Computed values

A (110) film of GdPdBi (around 12 angstroms thick, outermost gadolinium swapped out for yttrium) was studied in HSE12s, where its largest spin moment on one atom equals 7.075 μB.
A Nb dopant on a Sb site (NbSb) (6-fold site) in YSb4Te7 in No. 164 (1/12 substitution) was studied in rVV10 (remark: doubtful), where its substitution energy equals 0.62 eV.
A (11-20) slab of CoCuAl5 in No. 160 (7.0 Å thick) was studied in vdW-DF-C09, where its density of states within about 0.2 eV of the Fermi level equals 0.566 states/eV per atom, its spin polarisation near the Fermi level equals -18.57 % and its largest spin moment on one atom equals 1.219 μB.
Within DFT (r2SCAN), a (010) slab of Y6Bi3TeSe2 in No. 12 (12.8 Å thick) is found to have a density of states within about 0.2 eV of the Fermi level of 0.501 states/eV per atom.
The neutral O interstitial (O(i)) in Ag14GaGe in No. 38 (32-atom simulation cell) was studied in DFT (LDA), where its density of states within about 0.4 eV of the Fermi level equals 0.274 states/eV per atom.
Within DFT (LDA), In substituting for Ru (site 1 of 2) in 9R-BaRuO3 in R-3m (1 in 6) is found to have a density of states within about 0.4 eV of the Fermi level of 0.575 states/eV per atom.
Within HSE03, Mg2Pt5AsP in No. 99 is found to have a density of states within about 0.4 eV of the Fermi level of 0.227 states/eV per atom.
Within optB88-vdW, the (100) surface of Ba2Au5Ga in I4mm (9.8 Å film) (remark: doubtful: it includes the strain energy of another functional's geometry) is found to have a surface energy of 0.81 J/m2.
Within vdW-DF2, a Bi dopant on a Po site (BiPo) in YPo in No. 225 (25% Bi-doped) is found to have a density of states within about 0.4 eV of the Fermi level of 0.604 states/eV per atom.
A sheet of InTe in R-3m (2 layers) was studied in r2SCAN+D3(BJ), where its ionization energy equals 5.27 eV.
Within DFT (r2SCAN), MgLu2Ge2 in No. 127 is found to have a formation energy of -0.80 eV/atom.
Within hybrid DFT (HSE06), a Br dopant on a Cl site (BrCl) in ZnN4H8Cl2 in No. 12 (1/6 substitution) is found to have a computed widest gap near the Fermi level of 6.050 eV and a computed gap between filled and empty levels of 6.050 eV.
A (001) slab of CrB4 in No. 58 (8.5 Å thick) was studied in r2SCAN+rVV10, where its surface energy equals 3.54 J/m2.
Within DFT-PBEsol, Sc3CoIn2 in No. 123 is found to have a volume of 19.3 Å³/atom.
The (001) surface of FrCdI3 in C2/m (12.2 Å film) was studied in DFT-PBEsol, where its computed smallest direct gap equals 2.915 eV.
The (11-20) surface of HgIn4P4S in R3m (4.2 Å film) was studied in DFT (LDA) (remark: doubtful: it includes the strain energy of another functional's geometry), where its surface energy equals 0.60 J/m2.
The neutral Li interstitial (Li(i)) in TaNbO5 in No. 6 (28-site supercell, all Δμ = 0 relative to the elemental phases) was studied in BLYP (remark: doubtful: it includes the strain energy of another functional's geometry), where its formation energy equals -1.69 eV.
Within DFT (LDA), a Si dopant on a C site (SiC) (next to 3 Mo and 3 Ta) in Ta3MoC2 in No. 156 (1/8 substitution) is found to have a density of states within about 0.4 eV of the Fermi level of 0.395 states/eV per atom.
Within DFT-PBEsol, a Cl dopant on a S site (Cl(S)) in K2CuVS4 in No. 70 (1/16 substitution) (remark: doubtful) is found to have a computed widest gap near the Fermi level of 1.098 eV.
A (11-20) slab of kotulskite (PdTe) (12.5 Å thick) was studied in r2SCAN+rVV10 (remark: doubtful: it includes the strain energy of another functional's geometry), where its surface energy equals 0.70 J/m2.
Within r2SCAN+SOC, a (001) slab of CaMg4Au2 in No. 136 (4.4 Å thick) (remark: doubtful) is found to have a work function of 3.50 eV.
Within optB88-vdW, the (101) surface of TaSn2 in I4/mcm (6.5 Å film) is found to have a computed band gap of 0.00 eV.
A (010) slab of HfH2Se2 in No. 12 (11.4 Å thick) was studied in mBEEF (remark: doubtful: it includes the strain energy of another functional's geometry), where its surface energy equals 0.38 J/m2.
TlSe-type In0.5Ga0.5Te was studied in r2SCAN+rVV10, where its computed band gap equals 0.00 eV.